Simulation summary

compound, symmetry, system, functional, work function φ [eV]
Ta6Fe7, No. 166, "(10-11)-oriented surface, outermost layer Ta, subsurface Fe", DFT-r2SCAN, 4.31
antiperovskite Ba3SnO, Pm-3m, "(111) surface, ending in O over Ba3Sn", r2SCAN+rVV10, 2.93
RuPdAl2, No. 123, "(100)-oriented surface, outermost layer 2 Al, subsurface RuPd", DFT-r2SCAN, 3.86
BaIr2In9, No. 191, "(0001)-oriented surface, outermost layer BaIr2In3, subsurface 6 In", DFT-r2SCAN, 3.74
Nb6MoMn, No. 139, "(001)-oriented surface, outermost layer 2 Nb, subsurface MoMn", DFT-r2SCAN, 3.90
YIr2B2, No. 70, "(111)-oriented surface, outermost layer Y, subsurface B", DFT-r2SCAN, 3.48
Sc2Mg2AgAu2Zn, P-4m2, "(101) surface, ending in half a plane of AgZn over 2 Sc", DFT-r2SCAN, 3.42
MnIr8, No. 139, "(100)-oriented surface, outermost layer MnIr2, subsurface 3 Ir", DFT-r2SCAN, 4.53
SrCo2Sn8, No. 66, "(001)-oriented surface, outermost layer Sn, subsurface 2 Sn", DFT-r2SCAN, 4.29
BaNbRhAs2, No. 119, "(101)-oriented surface, outermost layer Nb, subsurface As", DFT-r2SCAN, 3.74
AgCuCdSnSe4, No. 82, "(110)-oriented surface, outermost layer Se, subsurface AgCd", r2SCAN+rVV10, 5.58
NbCoIrZn, No. 216, "(100)-oriented surface, outermost layer CoIr, subsurface NbZn", DFT-r2SCAN, 4.50
Y4PtS2, No. 63, "(001)-oriented surface, outermost layer a half-occupied layer of YPt, subsurface Y", DFT-r2SCAN, 3.33
Ba2InIrO6, No. 225, "(111)-oriented surface, outermost layer BaO3, subsurface Ir", DFT-r2SCAN, 4.22
Ce5C6Br3, No. 12, "(20-1)-oriented surface, outermost layer Ce, subsurface C", DFT-r2SCAN, 2.45
Cr4GeTe8, No. 216, "(100)-oriented surface, outermost layer 2 Te, subsurface Cr2Te2", r2SCAN+rVV10, 4.97